Simulation summary

compound	space group	case	method	energy difference ΔE with respect to the unstrained lattice [meV atom⁻¹]	average in-plane stress (tensile positive) [GPa]
Hf3NbO8	Pm-3m	+1.5% biaxial strain in the (001) plane	DFT (r2SCAN)	8.861	9.281